First-principles data

MgCp2 adsorbed on GaN(0001), with NH2 on three in four of the top Ga atoms and NH3 on the rest, coverage 0.95 per nm², intact by r2SCAN+rVV10 (remark: the slab has an unscreened polarization field) → deformation energy of the surface 0.00 eV, deformation energy of the adsorbate 0.01 eV, interaction energy of the deformed adsorbate and surface -0.52 eV, nonlocal dispersion term of the adsorption energy -0.37 eV